First-principles data

We ran r²SCAN+rVV10 on C14H13CoNO7 (space group P-1) and found that its compression modulus is 20 GPa.
When CaMg3N4Si (space group I41/a) is calculated with DFT-r2SCAN, the in-plane (ab) hole effective mass is 3.3 mₑ and the hole effective mass along c is 5.5 mₑ.
When Mo3RuV4 (space group Pmmm) is calculated with DFT-r2SCAN, the Vzz(Ru) is 6.00 ×10²¹ V/m², the ηQ(Ru) is 0.28, the magnitude of the Ru quadrupole coupling constant is 66.8 MHz and the highest nuclear quadrupole resonance frequency of ruthenium is 19.7 MHz.
We ran DFT-r2SCAN on CGeTaV (space group P63mc) and found that its L* value is 75, its a* (CIELAB colour) is -2, its color parameter b* is -2 and its C* (CIELAB color) is 3.
We ran DFT-HSE06 on Ag2F6O3Ta2 (space group P212121) and found that its calculated smallest direct band-gap energy Eg,dir is 4.83 eV, its calculated Eg^SOC is 4.64 eV and its calculated direct band gap with SOC is 4.66 eV.
We ran DFT-r2SCAN on LaNdCu2O2Te2 (space group P4mm) and found that its mean atomic volume is 20.2 Å^3/atom.
We ran DFT-r2SCAN on AcF4Na (space group P4/mmm) and found that its in-plane (ab) hole effective mass is 5.4 mₑ and its hole effective mass along c is 1.9 mₑ.
We ran DFT-r2SCAN on Ge2MgNd2 (space group P4/mbm) and found that its interband part of Im ε(ω) at a photon energy of 0.5 eV is 14, its interband part of Im ε(ω) at a photon energy of 0.75 eV is 18, its interband part of Im ε(ω) at a photon energy of 1 eV is 15, its interband part of Im ε(ω) at a photon energy of 1.25 eV is 14, its interband part of Im ε(ω) at a photon energy of 1.5 eV is 17 and its interband part of Im ε(ω) at a photon energy of 2 eV is 18.